DFT results

an antiparallel bilayer of SnS2 on ZrS2 in AbC AcB stacking, sites lettered from the bottom, anions in capitals, strained to a common lattice
functional: optB86b-vdW
remark: not checked against measurements
potential step ΔV (upper minus lower vacuum): 35.5 mV
interlayer shear frequency ω_S in the rigid-layer model: 19.6 cm-1
rigid-layer compressional mode frequency: 37.1 cm-1